## VBO4 [P21/c]
r²SCAN results
bulk modulus B<sub>0</sub>: 7 GPa

## HfZrNi6 [P-6m2]
r²SCAN results
mass density: 10.20 g/cm³
E<sub>coh</sub>: 5.46 eV per atom
N(E<sub>F</sub>): 0.296 per eV per atom

## NiAs-type MgSe [P63/mmc]
r2SCAN+rVV10 results
volume: 20.3 Å3/atom

## Li<sub>2</sub>La<sub>8</sub>Si<sub>6</sub>O<sub>24</sub>(O<sub>2</sub>) [No. 147]
derived from HSE06, and from the study of self-trapping (r2SCAN, with the carrier's self-interaction removed) results
theoretical energy gap minus the level depth of the self-trapped hole polaron: 2.09 eV